r²SCAN molecular dynamics predicts that the recoil ejection of HfCl from the surface of rearranged form of bare monoclinic HfO2(001), then modified (added HCl: 5.7 per nm²) (15.44 eV kick of the HfCl group as a whole away from the surface along its normal, attached through 5 Hf-O and 1 Hf-Cl bonds, Hf 2.21 Å below the topmost atom, 1.06 nm² cell at 0 K, one trajectory) (remark: may be off, as the trajectory didn't conserve energy well) has a change in potential energy ΔU at t = 162.95 fs of 10.07 eV, a change in potential energy ΔU at t = 220.01 fs of 10.09 eV, a change in potential energy ΔU at t = 279.72 fs of 10.25 eV and a change in potential energy ΔU at t = 339.57 fs of 10.15 eV.